Simulation summary

[B3PW91] tetragonal HfZnCu2Se4 in I-42m, tetragonal: theoretical direct band gap = 2.342 eV
[r2SCAN] rhombohedral Y2ScP in R-3m, rhombohedral: ab-plane ρ × λ = 15.47 10⁻¹⁶ Ω m², ρ × λ parallel to the c axis = 16.87 10⁻¹⁶ Ω m²
[SevenNet-0 (machine-learned potential)] cubic InNi4Y in F-43m, cubic (remark: without LO-TO splitting): highest optical phonon frequency at Γ = 269 cm-1
[DD-RSH-CAM] tetragonal CuRbO in I4/mmm, tetragonal: theoretical Eg = 4.32 eV
[PBEsol] hexagonal GaYCO in P6_3mc, hexagonal: hole effective mass mh* harmonically averaged over directions = 0.483 m_0, modulus of rigidity (Hill average) = 94.37 GPa, VRH-averaged elastic modulus E = 235.7 GPa, second-order elastic constant C11 = 298.7 GPa, second-order elastic constant C12 = 81.67 GPa
[r2SCAN+rVV10] tetragonal Rh3Ti5 in P4/mmm, tetragonal: DOS near EF (about ±0.2 eV) = 0.695 states/eV per atom
[HSE06] tetragonal Ca4RbKCs2Sb4 in I4mm, tetragonal, -0.5% uniaxial strain along [100]: theoretical direct band gap = 2.244 eV
[r2SCAN] Cd3ZnO4 in Cmmm (remark: doubtful): mean nearest-neighbour distance = 2.227 Å